{"formula": "aqueous cleavage of the B-O bond of B(OH)2-OSi(OH)3 (a cluster model of borosilicate glass) by HF with H3PO4", "case": "1 M pre-complexed etchant, +3 explicit H2O, associative route", "xc": "PBE0-D3(BJ)/SMD//B3LYP-D4", "remark": "this method missed its lab check; the change with temperature is unreliable", "log10 of the Eyring rate per bond in s⁻¹ (80 °C, 1 mol/L of preassociated etchant)": 4.1, "log10 of the Eyring rate per bond in s⁻¹ (160 °C, 1 mol/L of preassociated etchant)": 3.6}
{"formula": "H3PO4-assisted hydrolysis of the Si–O bond in the SiO2 cluster model Si(OH)3-OSiH3 in aqueous solution", "case": "explicit solvation by 3 further H2O, 1 mol dm⁻³ etchant, by an associative mechanism", "xc": "r²SCAN-D4/SMD//B3LYP-D4", "remark": "this method missed its lab check; the change with temperature is unreliable", "log10 of the Eyring rate per bond in s⁻¹ (80 °C, 1 mol/L of etchant)": 0.1, "log10 of the Eyring rate per bond in s⁻¹ (160 °C, 1 mol/L of etchant)": 0.3}
{"formula": "H3PO4-facilitated splitting of the Si–N linkage of SiF3-NHSiH3 (a molecular model of silicon nitride) by water in aqueous media", "case": "explicit solvation by 3 further H2O, 1 mol dm⁻³ etchant, by an associative mechanism", "xc": "r²SCAN-D4/SMD//B3LYP-D4", "remark": "this method missed its lab check; the change with temperature is unreliable; ωB97M-V's Si-N barriers are far below those from measured etch rates", "log10 of the Eyring rate per bond in s⁻¹ (80 °C, 1 mol/L of etchant)": 6.9, "log10 of the Eyring rate per bond in s⁻¹ (160 °C, 1 mol/L of etchant)": 7.0}
{"formula": "aqueous cleavage of the Si-O bond of Si(OH)2-O in the ring Si(OH)2O(SiH2O)2 (a cluster model of strained SiO2) by water", "case": "associative reaction in pure water with 3 more waters included explicitly", "xc": "LC-ωPBE-D3(BJ)/SMD//B3LYP-D4", "remark": "this method missed its lab check; the change with temperature is unreliable", "log10 of the Eyring rate per bond in s⁻¹ (80 °C, in pure water)": -0.7, "log10 of the Eyring rate per bond in s⁻¹ (160 °C, in pure water)": 0.1}
{"formula": "aqueous-phase reaction of H2O with the hydrogen-terminated Si10 cage that cleaves the SiH2-Si bond at an edge site representing the (100) surface", "case": "direct pathway with no adduct intermediate, in pure water, 3 extra water molecules treated explicitly", "xc": "r²SCAN-D4/SMD//B3LYP-D4", "remark": "this method missed its lab check; the change with temperature is unreliable; rough, as its top isn't a saddle", "log10 of the Eyring rate per bond in s⁻¹ (80 °C, in pure water)": -6.3, "log10 of the Eyring rate per bond in s⁻¹ (160 °C, in pure water)": -4.3}
{"formula": "aqueous oxidation of the Si-C bond of SiF3-CH3 (a cluster model of a low-k organosilicate) by H2O2 with F⁻", "case": "3 additional explicit water molecules, 1 M preassociated etchant, stepwise oxidation", "xc": "r²SCAN-D4/SMD//B3LYP-D4", "remark": "this method missed its lab check; the change with temperature is unreliable", "log10 of the Eyring rate per bond in s⁻¹ (80 °C, 1 mol/L of preassociated etchant)": -0.4}
{"formula": "the aqueous cleavage of the Si-H bond of SiH(SiH3)2-H (a cluster model of silicon) by water (helped by HF)", "case": "3 further explicit waters, etchant at 1 mol/L, associative path", "xc": "ωB97M-V/C-PCM//B3LYP-D4", "remark": "this method missed its lab check; the change with temperature is unreliable", "log10 of the Eyring rate per bond in s⁻¹ (80 °C, 1 mol/L of etchant)": -11.5}
{"formula": "the aqueous cleavage of the Si-N bond of Si(NHSiH3)2(NH2)-NH2 (a cluster model of silicon nitride) by H3PO4", "case": "3 further explicit waters, etchant at 1 mol/L, associative path", "xc": "LC-ωPBE-D3(BJ)/SMD//B3LYP-D4", "remark": "this method missed its lab check; the change with temperature is unreliable; ωB97M-V's Si-N barriers are far below those from measured etch rates", "log10 of the Eyring rate per bond in s⁻¹ (80 °C, 1 mol/L of etchant)": 9.2, "log10 of the Eyring rate per bond in s⁻¹ (160 °C, 1 mol/L of etchant)": 7.8}
{"formula": "reaction Si(OH)F2-OSiH3 + HO2⁻ (aq, Si-O cleavage, anion O-O bond kept, SiO2 cluster model)", "case": "explicit solvation by 3 further H2O, 1 mol dm⁻³ etchant, by an associative mechanism", "xc": "r²SCAN-D4/SMD//B3LYP-D4", "remark": "this method missed its lab check; the change with temperature is unreliable", "log10 of the Eyring rate per bond in s⁻¹ (80 °C, 1 mol/L of etchant)": 1.9}
{"formula": "the aqueous cleavage of the B-O bond of [B(OH)F2-OSiH3]⁻ (a cluster model of borosilicate glass) by HF with H3O⁺", "case": "3 further explicit waters, etchant at 1 mol/L, its parts already together, dissociative path", "xc": "ωB97M-V/C-PCM//B3LYP-D4", "remark": "this method missed its lab check; the change with temperature is unreliable", "log10 of the Eyring rate per bond in s⁻¹ (80 °C, 1 mol/L of preassociated etchant)": 8.2}
{"formula": "H2F3⁻ attack on SiH(SiH3)2-H (a cluster representing silicon) with Si–H cleavage in water", "case": "explicit solvation by 3 further H2O, 1 mol dm⁻³ etchant, by an associative mechanism", "xc": "LC-ωPBE-D3(BJ)/SMD//B3LYP-D4", "remark": "this method missed its lab check; the change with temperature is unreliable", "log10 of the Eyring rate per bond in s⁻¹ (80 °C, 1 mol/L of etchant)": -0.9}
{"formula": "hydrolysis of the Si–F bond in Si(SiH3)3–F (a cluster model of halogen-etched silicon) in aqueous solution", "case": "associative reaction in pure water with 3 more waters included explicitly", "xc": "PBE0-D3(BJ)/SMD//B3LYP-D4", "remark": "this method missed its lab check; the change with temperature is unreliable", "log10 of the Eyring rate per bond in s⁻¹ (80 °C, in pure water)": 0.5, "log10 of the Eyring rate per bond in s⁻¹ (160 °C, in pure water)": 1.1}
{"formula": "aqueous cleavage of the Si-H bond of Si(AsH2)(SiH3)(OH)-H (a cluster model of silicon with arsenic) by HF", "case": "explicit solvation by 3 further H2O, 1 mol dm⁻³ etchant, by an associative mechanism", "xc": "PBE0-D3(BJ)/SMD//B3LYP-D4", "remark": "this method missed its lab check; the change with temperature is unreliable", "log10 of the Eyring rate per bond in s⁻¹ (80 °C, 1 mol/L of etchant)": 2.8}
{"formula": "the aqueous cleavage of the Si-O bond of SiF3-OSi(OH)3 (a cluster model of SiO2) by H2F3⁻", "case": "3 further explicit waters, etchant at 1 mol/L, associative path", "xc": "PBE0-D3(BJ)/SMD//B3LYP-D4", "remark": "this method missed its lab check; the change with temperature is unreliable", "log10 of the Eyring rate per bond in s⁻¹ (80 °C, 1 mol/L of etchant)": 8.8}
{"formula": "aqueous cleavage of the B-O bond of [B(OH)3-OSiH3]⁻ (a cluster model of borosilicate glass) by water (helped by H3PO4)", "case": "extra explicit H2O: 3, etchant: 1 mol/L, mechanism: dissociative", "xc": "LC-ωPBE-D3(BJ)/SMD//B3LYP-D4", "remark": "this method missed its lab check; the change with temperature is unreliable", "log10 of the Eyring rate per bond in s⁻¹ (80 °C, 1 mol/L of etchant)": 5.8, "log10 of the Eyring rate per bond in s⁻¹ (160 °C, 1 mol/L of etchant)": 7.0}
{"formula": "the aqueous cleavage of the Si-O bond of Si(CH(CH3)2)(OH)2-OSiH3 (a cluster model of a low-k film or a silane's monolayer) by OH⁻", "case": "3 further explicit waters, etchant at 1 mol/L, associative path", "xc": "ωB97M-V/C-PCM//B3LYP-D4", "remark": "this method missed its lab check; the change with temperature is unreliable", "log10 of the Eyring rate per bond in s⁻¹ (80 °C, 1 mol/L of etchant)": 4.6}
{"formula": "HCl-induced rupture of the Zn–O bond of Zn(OH)(H2O)2–OGa(OH)2(H2O) in aqueous medium (cluster representing an oxide of In, Ga, Zn or Sn, like IGZO or ITO)", "case": "reactants plus 3 explicit H2O, preformed etchant complex conc. 1 M, incoming group attaches to the metal first", "xc": "r²SCAN-D4/SMD//B3LYP-D4", "remark": "this method missed its lab check; the change with temperature is unreliable; the metal has fewer neighbors than in many solids, so may react far more easily than its film; the metal may hold too few waters; ωB97M-V's barriers on metals are below measured ones; forms with a further bridge, which can be much lower, were left out", "log10 of the Eyring rate per bond in s⁻¹ (80 °C, 1 mol/L of preassociated etchant)": 9.6}
{"formula": "aqueous cleavage of the Si-Si bond of SiH(OSiH3)(SiH3)-SiH3 (a cluster model of silicon's native oxide) by water", "case": "associative reaction in pure water with 3 more waters included explicitly", "xc": "PBE0-D3(BJ)/SMD//B3LYP-D4", "remark": "this method missed its lab check; the change with temperature is unreliable", "log10 of the Eyring rate per bond in s⁻¹ (80 °C, in pure water)": -4.1, "log10 of the Eyring rate per bond in s⁻¹ (160 °C, in pure water)": -2.5}
{"formula": "Nb-O bond breaking by HF(aq) plus H3O⁺(aq) in Nb2O5 modeled as a NbO(OH)2-ONbO(OH)2 cluster", "case": "reactants plus 3 explicit H2O, preformed etchant complex conc. 1 M, incoming group attaches to the metal first", "xc": "ωB97M-V/C-PCM//B3LYP-D4", "remark": "this method missed its lab check; the change with temperature is unreliable; the metal has fewer neighbors than in many solids, so may react far more easily than its film; the metal may hold too few waters; ωB97M-V's barriers on metals are below measured ones; forms with a further bridge, which can be much lower, were left out", "log10 of the Eyring rate per bond in s⁻¹ (80 °C, 1 mol/L of preassociated etchant)": 7.6}
{"formula": "HF-mediated Ga–P bond scission in the GaP model cluster Ga(OH)2(H2O)-PH2 in water", "case": "4 extra explicit H2O, [etchant] = 1 M, incoming ligand coordinates to the metal first", "xc": "r²SCAN-D4/SMD//B3LYP-D4", "remark": "this method missed its lab check; the change with temperature is unreliable; the metal has fewer neighbors than in many solids, so may react far more easily than its film; the metal may hold too few waters; ωB97M-V's barriers on metals are below measured ones", "log10 of the Eyring rate per bond in s⁻¹ (80 °C, 1 mol/L of etchant)": 3.4}
{"formula": "Si-Si scission by OH⁻(aq) (Si model cluster: Si(OH)3-SiH3)", "case": "explicit solvation by 4 further H2O, 1 mol dm⁻³ etchant, by an associative mechanism", "xc": "DLPNO-CCSD(T)/CBS//B3LYP-D4 plus ωB97M-V/SMD solvation", "remark": "this method missed its lab check; the change with temperature is unreliable", "log10 of the Eyring rate per bond in s⁻¹ (80 °C, 1 mol/L of etchant)": 3.9}
{"formula": "the aqueous cleavage of the Si-C bond of Si(OH)2F-CH2SiH3 (a cluster model of SiC or SiCO) by F⁻", "case": "3 further explicit waters, etchant at 1 mol/L, associative path", "xc": "ωB97M-V/C-PCM//B3LYP-D4", "remark": "this method missed its lab check; the change with temperature is unreliable", "log10 of the Eyring rate per bond in s⁻¹ (80 °C, 1 mol/L of etchant)": -8.5}
{"formula": "Ge-Sn bond oxidation in GeSn (modeled as a GeH2(OH)-SnH3 cluster) by peracetic acid (PAA) in aqueous solution", "case": "+3 explicit H2O, 1 M etchant, 1-step oxidation", "xc": "PBE0-D3(BJ)/SMD//B3LYP-D4", "remark": "this method missed its lab check; the change with temperature is unreliable; B3LYP-D4 and ωB97M-V disagree, so the saddle may be misplaced", "log10 of the Eyring rate per bond in s⁻¹ (80 °C, 1 mol/L of etchant)": -3.7}
{"formula": "Ge-Si bond oxidation by H2O2 + NH3 in water (SiGe, cluster model Ge(SiH3)(OH)2-SiH3)", "case": "3 additional explicit water molecules, 1 M preassociated etchant, stepwise oxidation", "xc": "LC-ωPBE-D3(BJ)/SMD//B3LYP-D4", "remark": "this method missed its lab check; the change with temperature is unreliable; ωB97M-V's barriers for Ge and SiGe are far above those from measured etch rates", "log10 of the Eyring rate per bond in s⁻¹ (80 °C, 1 mol/L of preassociated etchant)": -4.6}